Computed values

We ran PBEsol on Re on Pt's site at the 1/2⟨110⟩ 60° dislocation in Pt (space group Fm-3m) (Burgers vector 1/2⟨110⟩, line along ⟨110⟩, glide plane (111), one defect per 8.3 Å of line) and found that its d$_{NN}$(Re) in the bulk is 2.73 Å and its Löwdin partial charge of Re in bulk material is 0.22 e.